Compound	Symmetry	Case	Method	Remark	Result
RuPtCoAl3	P4mm	-	WC	-	density of states within about 0.4 eV of the Fermi level 0.379 states/eV per atom; spin polarisation near the Fermi level 0.53 %; largest spin moment on one atom 0.274 μB
LaPd2F8	C2/m	Ni atom occupying a Pd lattice site, sublattice concentration 1/6	PBEsol	doubtful: the cells may be in different spin or electronic states, so their differences needn't come from the stated change	density of states within about 0.4 eV of the Fermi level 0.282 states/eV per atom